| formula | system | functional | remark | coverage-averaged reaction energy, 0 → this coverage [eV] |
|---|---|---|---|---|
| clean Rh(111) surface after uptake of 12.1 S atoms/nm² | reaction H2S(g) → S(surface) + H2(g), lateral cell area of 0.75 nm² | r²SCAN+rVV10 | this method missed its lab check; a rebuilt layer, which a real surface needn't reach; r2SCAN+rVV10's magnetism here may be an artefact | -1.43 |